Within DFT (LDA), a film with its surfaces parallel to the (0001) planes of germanium(IV) nitride (thickness: approx. 8 Å) is found to have a VBM depth below vacuum of 6.2 eV. Within PET-MAD-S 1.6 (machine-learned potential), Ni₂AgSn(110) surface in Fm3̄m (4.3 Å thick film) is found to have a surface energy of 1.1 J m-2. RhCo in P6̄m2 was studied in revPBE, where its electronic density of states near the Fermi level (within about 0.2 eV) equals 1.060 states/eV per atom, its average band velocity magnitude at EF equals 3.672 10⁵ m/s, its degree of spin polarisation around EF equals -28.64 % and its highest spin magnetic moment among all atomic sites equals 1.929 μB. L11 NiCu(101̄0) surface (5.0 Å thick film) was studied in DFT-PBEsol, where its vacuum work function equals 4.9 eV. anti-NiAs-type niobium mononitride was studied in DFT-PBEsol, where its electronic density of states near the Fermi level (within about 0.2 eV) equals 0.207 states/eV per atom and its average band velocity magnitude at EF equals 4.554 10⁵ m/s. Within DFT-PBEsol, beta-molybdenum disilicide(0001) surface (4.4 Å thick film) is found to have a vacuum work function of 4.3 eV. In experiments on MoSi2 (I4/mmm), the work function is 4.73 eV. Within DFT-PBE, tetragonal hafnium dioxide(100) surface (14.2 Å thick film) (remark: doubtful: it includes the strain energy of another functional's geometry) is found to have a surface energy of 1.0 J m-2. Within DFT-PBE, ordered Sn₀.₅Si₀.₅O₂ in Cmmm is found to have a V/N of 10 Å³/atom. A freestanding sheet of ordered InSe₀.₅S₀.₅ in Cm (2-layer) was studied in PBE+D3(BJ), where its theoretical band gap equals 1.2 eV. Ba2BiSbO4Cl2 in Amm2 was studied in DFT-r2SCAN, where its directionally averaged hole effective mass (harmonic mean) equals 3.087 mₑ. Within PET-OMAD-S+D3(BJ) (machine-learned potential), Zr2Sn2S5Se3 in Pm is found to have a GH of 24.73 GPa and a Hill-averaged Young's modulus of 62.43 GPa. Within DFT-PBE, the Cl_{Se} defect (next to 3 Nb) in NbMoSe₄ in P6̄m2 (1-in-16 replacement) (remark: doubtful: it includes the strain energy of another functional's geometry) is found to have a substitutional energy of -1.2 eV.